elementary step RuO3(OH)* + * → RuO4* + H* on Ru(10-15) by optB88-vdW//rev-vdW-DF2 (remark: the same calculation in rev-vdW-DF2 missed its lab check) => activation barrier from the adsorbed reactant 1.07 eV
polar orthorhombic HfO2 (space group 29) with cation-site Cd at 9.38% and compensating O vacancies on 4.69% of the O sublattice, fully relaxed, single Hf29Cd3O61 SQS by DFT-PBEsol (remark: not checked against measurements) => Hill bulk modulus 202 GPa, Hill shear modulus 87 GPa
amorphous 10:1:1 indium-gallium-zinc oxide, In atom (with a share of the trapped electrons; neighbours O at 2.16, 2.24, 2.26 and 2.28 Å; nearest metal In at 2.76 Å; 5.26 Å from the defect) at interstitial H (charge -1; as a hydroxyl; nearest metals Zn at 2.5 Å, In at 2.6 Å, In at 2.6 Å, In at 3.0 Å and In at 3.3 Å) by DFT-r2SCAN (remark: not checked against measurements; a learned potential made the glass; it may ionize in a larger cell; metals trap two of the electrons, and in HSE06 such forms are almost never as stable as charge +1; without the cell's charged background, about 0.2 eV higher per unit of positive charge; with the core hole its sign may differ) => initial-state In 1s binding-energy shift (relative to its element's mean in the defect-free film) 0.38 eV, initial-state In 1s binding-energy shift (relative to the same atom without the defect) 0.00 eV
θ-alumina [C2/m, no. 12], V_O-F_O pair, energetically preferred configuration in each charge state by DD-r²SCAN (remark: not checked against measurements) => lowest principal value of the elastic dipole (positive if it expands the crystal) (charge +1, Fermi level at the valence band top) -4.7 eV, middle principal value of the elastic dipole (positive if it expands the crystal) (charge +1, Fermi level at the valence band top) -1.1 eV, highest principal value of the elastic dipole (positive if it expands the crystal) (charge +1, Fermi level at the valence band top) 2.4 eV
gas-phase reaction AlH2(iPr-amd) → AlH2 + iPr-amd, iPr-amd: N,N'-diisopropylacetamidinate by optB88-vdW//PBE0-D3(BJ) (remark: not checked against measurements) => reaction enthalpy at 298 K 478.4 kJ/mol
cleavage of the Si-N bond in Si(NHSiH3)2(NH2)-NHSiH3 (a Si3N4 model cluster) by aqueous F⁻, explicit solvation by 3 further H2O, 1 mol dm⁻³ etchant, by an associative mechanism by LC-ωPBE-D3(BJ)/SMD//B3LYP-D4 (remark: this method missed its lab check) => Gibbs energy of the product complex relative to the separated reactants (25 °C) 11.4 kJ/mol
aqueous half-reaction [MnO3(OH)] + e⁻ ⇌ [MnO3(OH)]⁻ by r²SCAN-D4/SMD//B3LYP-D4 with no outer waters and a literature proton hydration energy (remark: the same calculation in ωB97M-V/SMD missed its lab check; the method's mean absolute error on like measurements is 0.26 V) => standard reduction potential vs SHE 1.34 V
InGaZnO4 in a low-density amorphous state at 5.53 g/cm³, Ga atom (bonded to 5 O; 2.97 Å from the defect) at an O vacancy holding one H (charge -1; as H on metal; the missing O was bonded to 3 In and 1 Ga; nearest metals Ga at 1.9 Å, In at 2.6 Å, In at 2.7 Å, In at 3.1 Å and Ga at 3.2 Å) by DFT-r2SCAN (remark: such values missed their lab check; a learned potential made the glass; metals trap two of the electrons, and in HSE06 such forms are almost never as stable as charge +1; includes a lasting rearrangement of the glass) => quadrupole coupling C_Q of ⁷¹Ga 24.1 MHz, field-gradient asymmetry η 0.53
reaction CH2CHO* + O* → CHCHO* + OH* on the W(110) surface by r²SCAN+rVV10//rev-vdW-DF2 (remark: not checked against measurements) => reaction energy (each species adsorbed separately) 0.70 eV
molybdenite (molybdenum disulfide) [P6_3/mmc, no. 194], W_i defect by DD-RSH-CAM (remark: a lower state may be missing; spin-orbit coupling matters here, and is left out; less sure for a partly filled d or f shell; this method missed its lab check) => transition level above valence band (+3/+2) 0.39 eV, transition level below conduction band (+3/+2) 1.07 eV
pseudomorphic Ni on Os(0001) by r²SCAN+rVV10 => biaxial misfit strain (positive if stretched) (against its own fcc (111)) 11.4 %
Ir(111) with a quarter monolayer of O adsorbed at fcc hollows in a (2×2) pattern, Si atom (bonded to 2 H, and to O and Ir of the surface) of intact adsorbed SiH2, coverage = 0.98/nm2 by RPBE ΔSCF on r²SCAN+rVV10 geometries (remark: not checked against measurements; at best metastable, as a reacted form is lower; a bond of the surface opens) => core-level Si 2p3/2 binding-energy shift (relative to Si bonded to 2 H in gaseous SiH2, after adding the adsorbate-free surface's work function) -3.30 eV
gaseous GaMe2(OiPr), name: isopropoxodimethylgallium by ωB97M-V//ωB97X-D3(BJ) => change in the cation's energy on relaxing from the neutral's geometry -0.80 eV
Mg in place of Al paired with O in place of N at the 180° domain wall on (21-30) in wurtzite AlN, an IDB* with a kink every 2½ cells, whose step moves those kinks, charge 0, defect at (0.333, 0.667, 0) and (-0.333, 0.333, 0) of the non-polar parent's cell, one defect per 82 Å² of wall by LDA on r²SCAN+rVV10 geometries (remark: not checked against measurements) => highest overall climb for the wall to pass the defect (easier direction) 1.192 eV, highest overall climb for the wall to pass the defect (harder direction) 1.222 eV, barrier for the same area of wall without the defect 0.976 eV
Al_i in amorphous W64B20N16, initial guess: largest voids, structure relaxed, mean across sites by DFT-r2SCAN (remark: not checked against measurements; a learned potential made the glass) => solution energy (against bulk Al) 0.38 eV
two-Si-backed N dangling-bond trap near Si3N4 on polar-face GaN, 3.3 Å into the amorphous Si3N4 from interface 2, the N face, (000-1), of GaN against Si3N4, total charge 0, reaction: N-H → bare N + H on a nearby anion by RPBE (remark: one path at one site in one model; not checked against measurements) => reverse barrier 0.35 eV
a-HfO2 with a surface OH coverage of 6.7 per nm², tetrakis(tert-butoxo)hafnium adsorbed on a full inhibitor layer of aniline (bound by aniline + OH* → C6H6N* + H2O; 4.2 per nm²), less one molecule per cell,, surface cell area 1.19 nm² by transition-state theory on r²SCAN+rVV10 (remark: not checked against measurements; crowded by its periodic images; one patch of a glass that a learned potential made; with estimated vibrations) => Arrhenius activation energy of molecular desorption (250 °C) 1.04 eV, log10 of the prefactor of molecular desorption in s⁻¹ (250 °C) 20.8, log10 of the rate constant of molecular desorption in s⁻¹ (150 °C) 8.4, log10 of the rate constant of molecular desorption in s⁻¹ (250 °C) 10.8, log10 of the rate constant of molecular desorption in s⁻¹ (350 °C) 12.4
diamond cubic silicon, Y_i defect, energetically preferred configuration in each charge state by DFT-r2SCAN (remark: the spin is unsure) => lowest principal value of the elastic dipole (positive if it expands the crystal) (charge +1, Fermi level at the valence band top) 13.5 eV, middle principal value of the elastic dipole (positive if it expands the crystal) (charge +1, Fermi level at the valence band top) 13.5 eV, highest principal value of the elastic dipole (positive if it expands the crystal) (charge +1, Fermi level at the valence band top) 15.9 eV
gaseous GeCl(OiPr)3 by PBE0-D3(BJ) => dipole moment 0.14 D, HOMO energy -8.21 eV, calculated HOMO-LUMO gap 7.68 eV, zero-point energy 780.6 kJ/mol, standard entropy at 298 K 598 J/(mol K), harmonic wavenumber of the strongest infrared band 1007 cm-1
initially bare Cu(111), after adsorbing 6.1 Br per nm², reaction 1/2 Br2(g) → Br(surface), 0.66 nm² cell by RPBE//r²SCAN+rVV10 (remark: r2SCAN+rVV10 missed its lab check) => mean reaction energy (from zero up to this coverage) -1.34 eV, mean reaction energy (from 4.6 per nm² up to this coverage) -1.33 eV
Os (osmium) [P6_3/mmc, no. 194], free-standing (11-20) nanofilm (thickness 1.1 nm), 8-layer slab at 300 K, current in the [1-100] direction by PBEsol on rescaled r²SCAN geometries (remark: not checked against measurements; the relaxation wasn't fully converged; functionals differ widely on its moments) => ballistic conductance per width 10.4 G₀/nm, ballistic conductance per cross-sectional area 0.736 ×10¹⁵ S/m², ratio to the bulk's ballistic conductance per area 0.648, ratio to the bulk's conductivity (at the same constant relaxation time) 0.213
gaseous IrO2I⁻, doublet, anion of: iododioxoiridium by ωB97X-D3(BJ) => harmonic wavenumber (mode 1 of 6 in ascending order) 127 cm-1, harmonic wavenumber (mode 2 of 6 in ascending order) 146 cm-1, harmonic wavenumber (mode 3 of 6 in ascending order) 193 cm-1, harmonic wavenumber (mode 4 of 6 in ascending order) 277 cm-1, harmonic wavenumber (mode 5 of 6 in ascending order) 904 cm-1, harmonic wavenumber (mode 6 of 6 in ascending order) 987 cm-1
m-ZrO2(-111) hydroxylated with 4.5 bridging OH nm⁻², reaction OH* + aniline → NHPh* + H2O, surface cell area 1.33 nm² by optB88-vdW//r²SCAN+rVV10 (remark: r2SCAN+rVV10 missed its lab check on barriers; includes a rearrangement of the surface) => activation barrier (from the adsorbed state) 0.52 eV
Ca2Zn3Sn6 [Cmcm], r2SCAN structure, axes c < a < b by LAK + Boltzmann transport with a constant relaxation time (remark: the same calculation in r2SCAN missed its lab check on Hall coefficients for a constant mean free path; the mean Hall coefficient's sign depends on the scattering that is assumed) => ordinary weak-field Hall coefficient at 295 K (negative if electron-like) (field along a) 12.7 ×10⁻¹⁰ m³/C, ordinary weak-field Hall coefficient at 295 K (negative if electron-like) (field along b) -5.23 ×10⁻¹⁰ m³/C, ordinary weak-field Hall coefficient at 295 K (negative if electron-like) (field along c) 8.59 ×10⁻¹⁰ m³/C, ordinary weak-field Hall coefficient at 295 K (negative if electron-like) (averaged over directions) 5.36 ×10⁻¹⁰ m³/C